formula, symmetry, system, theory, remark, log10 of the vacancy-to-host-atom ratio at which half of the argon is trapped at 100 °C, log10 of the vacancy-to-host-atom ratio at which half of the argon is trapped at 400 °C, log10 of the vacancy-to-host-atom ratio at which half of the argon is trapped at 800 °C
Ti5Si3, P63/mcm, Ar trapped at a vacancy of Si, r2SCAN, not checked against measurements, -12.3, -7.5, -5.3